orthorhombic AlIn3O6 (space group Cmc21); DFT (r2SCAN); formation energy: -2.16 eV/atom
hexagonal Al3Ru (space group P63/mmc); DFT (PBEsol); formation energy: -0.51 eV/atom